Computed values

compound, symmetry, method, states at the Fermi level [per eV per atom]
Zr3Cu4Zn4, C2/m, r2SCAN, 0.66